Q: What does r²SCAN+rVV10 give for one HF molecule in amorphous phase of SiO2 (at the TS, bottleneck of one cell, ring = 9 Si + 9 O, d(bottleneck center–nearest atom) = 2.19 Å in the unperturbed host, guest–host d_min = 1.76 Å for H···O) (remark: a learned potential made the glass)?
A: The harmonic wavenumber ν̃ of the highest-frequency guest mode in a rigid glass matrix is 3660 1/cm, the guest harm. vib. freq. (2nd highest, glass fixed) is 680 1/cm, the rigid-host harmonic frequency ω of guest mode 3 (in descending order of frequency) is 570 1/cm, the 4th highest guest harmonic frequency in the frozen-host approximation is 310 1/cm and the 5th highest guest harmonic frequency in the frozen-host approximation is 170 1/cm.